FeIr7 (space group I4/mmm) by PBEsol => DOS within ~0.4 eV of E_F 0.956 states/eV per atom, maximum site-projected spin moment 2.656 μB
MnAl12 (space group Im-3) by LDA => DOS within ~0.4 eV of E_F 0.303 states/eV per atom
SnGe3 (space group R-3m) by LDA => DOS within ~0.4 eV of E_F 0.088 states/eV per atom
Mg6Si2N (space group Fm-3m) by r²SCAN+rVV10 => DOS within ~0.4 eV of E_F 0.342 states/eV per atom